Computed values

HSE06 gives C2CaO6Zn [R-3] a calculated band gap of 6.18 eV.